Simulation summary

Within r²SCAN, Li4Pr3Ge4 (lithium praseodymium germanide) in Immm (remark: metallic, and in good metals electrons carry most of the heat) is found to have a Wiedemann–Franz electronic thermal conductivity at room temperature of 17 W/m·K, a K/G of 1.29, a longitudinal speed of sound of 4.75 km/s, a transverse wave speed c_T of 2.94 km/s, an average elastic wave velocity v_m of 3.24 km/s, a Debye temperature of 351 K and an amorphous limit of the lattice thermal conductivity of 0.78 W/m·K. PtTeS in C2/m was studied in r2SCAN+rVV10, where its Te-site V_zz equals -6.64 ×10²¹ V/m², its EFG asymmetry parameter η at the Te site equals 0.60, its S-site V_zz equals -4.40 ×10²¹ V/m², its EFG asymmetry parameter η at the S site equals 0.02, its S quadrupolar coupling magnitude equals 7.38 MHz and its highest S NQR frequency equals 3.69 MHz.